Computed values

Formula & Space group & System & Theory & Remark & Result & expt. \\
\hline
single Cl-for-O substitution in an amorphous oxide with cation composition In:Ga:Zn = 3:2:1 & - & O site, original bond lengths Ga–O 1.88 Å, Zn–O 1.98 Å, In–O 2.36 and 2.58 Å & HSE06 (relaxed in HSE06) & a learned potential made the glass; not checked against measurements; one site in one model; includes a lasting rearrangement of the glass & transition level below conduction band (+1/-1) -0.75 eV & - \\
layered hexagonal (held flat) GaN with compensating vacancies on 4.17% of the cation sites and compensating vacancies on 4.17% of the N sites & - & stress-free, Ga46N46 cell & r²SCAN & not checked against measurements & energy relative to the wurtzite phase 376.1 meV per formula unit & - \\
BN & F-43m & P on B's site, neutral, 1e20 defects/cm³ & r2SCAN + T-matrix and Boltzmann transport & this method missed its lab check & mean phonon-defect scattering rate (3 THz) 0.27 ns⁻¹; mean phonon-defect scattering rate (4 THz) 0.97 ns⁻¹; mean phonon-defect scattering rate (6 THz) 7.5 ns⁻¹; mean phonon-defect scattering rate (8 THz) 60 ns⁻¹; mean phonon-defect scattering rate (12 THz) 160 ns⁻¹; mean phonon-defect scattering rate (16 THz) 150 ns⁻¹ & - \\
diamond (C) & - & interstitial ruthenium (Ru_i) & r²SCAN & - & distance from the Ru atom to its nearest neighbour, C (charge +2) 1.77 Å; distance from the Ru atom to its nearest neighbour, C (charge +1) 1.77 Å; distance from the Ru atom to its nearest neighbour, C (charge -1) 1.79 Å & - \\
gas-phase reaction Si2H6 → SiH4 + SiH2 & - & - & r2SCAN-D4//ωB97M-V & the same calculation in ωB97M-V missed its lab check on main-group barriers; the saddle lies below the separated products & activation enthalpy at 298 K (one step) 170.3 kJ/mol & - \\
amorphous InGaZnO4 & - & O atom (bonded to 2 In, 1 Ga and 1 Zn; 3.27 Å from the defect) at an O vacancy (charge +2; the missing O was bonded to 2 Ga and 1 Zn; nearest metals Ga at 2.3 Å, Zn at 2.4 Å, Ga at 2.4 Å, Ga at 3.1 Å and In at 3.5 Å) & r²SCAN & such values missed their lab check; a learned potential made the glass & quadrupole coupling C_Q of ¹⁷O -3.02 MHz; field-gradient asymmetry η 0.53 & - \\
Ag & Fm-3m & - & r²SCAN & - & lattice constant a 4.105 Å & a = 4.09 Å (fcc, in calcined multiphase oxide composite powder, XRD Rietveld refinement) \\
amorphous SiO2 with 4.1 OH per 100 Å² of surface & - & reaction O-H* + WCl5 → O-WCl4* + HCl at a full inhibitor layer of bis(dimethylamino)dimethylsilane (bound by SiMe2(NMe2)2 + H* → SiC4H12N* + C2H7N; 2.1 per nm²), less one molecule per cell,, supercell area 1.45 nm², p_gas = 10 Pa & transition-state theory on HSE06-D3(BJ)//r2SCAN+rVV10 & not checked against measurements; one patch of a glass that a learned potential made; the reference layer relaxed to a lower form; the slab has a lower form; with estimated vibrations & log10 of the net rate per site in s⁻¹, ignoring competing reactions (250 °C) -0.7; log10 of the net rate per site in s⁻¹, ignoring competing reactions (400 °C) -0.7; log10 of the net rate per site in s⁻¹, ignoring competing reactions (550 °C) -0.7 & - \\
Pca2_1 HfO2 (111) slab in vacuum (5 cation layers) & - & biaxially strained by +3%, positive and negative faces capped with OH⁻ and H⁺ respectively, 1 of each per 48 Å² cell, polar axis [001] & one-shot HSE06 on r2SCAN+rVV10 orbitals and geometries & this method missed its lab check; sensitive to the arrangement of H; the k-mesh can miss a band edge & ionisation energy (from the bulk band edge, polarization's positive face) 7.86 eV; ionisation energy (from the bulk band edge, polarization's negative face) 6.98 eV & - \\
amorphous Si3N4 with 4.3 NH2 and 4.3 NH per nm², carrying the product of RuO4 → RuO4* (with new covalent bonds) & - & reaction RuO2(μ-O)2* + H2 → RuHO(OH)(μ-O)2*, 1.16 nm² cell & r2SCAN+rVV10 & not checked against measurements; a spin crossing wasn't calculated; its edge-sharing tetrahedra may be unusually reactive; one patch of a glass that a learned potential made; the precursor's own reaction is doubtful; the slab has a lower form & activation barrier (from the adsorbed state) 0.85 eV; transition-state energy (relative to the separated reactants) 0.76 eV & - \\
surface reaction MoO(C2H4)F3_ads → MoOF3_ads + C2H4_ads over Mo(110) & - & - & harmonic transition-state theory on r2SCAN+rVV10//rev-vdW-DF2 & the same calculation in rev-vdW-DF2 missed its lab check on barriers & log10 of the forward rate constant in s⁻¹ (200 °C) 10.7; log10 of the forward rate constant in s⁻¹ (300 °C) 11.0; log10 of the forward rate constant in s⁻¹ (400 °C) 11.3; log10 of the backward rate constant in s⁻¹ (300 °C, per site at unit coverages) 6.7 & - \\
4H-SiC & - & vanadium atom occupying a silicon lattice site, k configuration on the Si sublattice, M(q = 0) = 1 μ_B, M(q = -1) = 2 μ_B & r2SCAN + one-dimensional multiphonon theory with HSE06 coupling & other routes probably dominate; such values missed their lab check badly, and real capture can be far faster & direct multiphonon capture cross-section at 300 K (electron capture at charge 0) 6.6e-19 cm²; direct multiphonon capture cross-section at 300 K (hole capture at charge -1) 6.1e-22 cm² & - \\